{"formula": "Pd2GaAlGe4Ir4Te6", "sg": "P21", "xc": "r2SCAN+rVV10", "atomic volume [Å³/atom]": 20.3}
{"formula": "Co2TiSi", "sg": "P4/mmm", "xc": "r2SCAN meta-GGA", "calculated bandgap [eV]": 0.00}
{"formula": "KBa4SiS4", "sg": "Pban, orthorhombic", "xc": "HSE06 hybrid DFT", "calculated bandgap [eV]": 1.18}
{"formula": "Ni3Pd2Ag", "sg": "P-1, triclinic", "xc": "r2SCAN meta-GGA", "atomic volume [Å³/atom]": 13.3}